Calculated properties

Calculations on the (110) face of tetragonal Ti2CrRh in #123 (4.2 Å thick) with LDA yield an electron work function of 4.3 eV.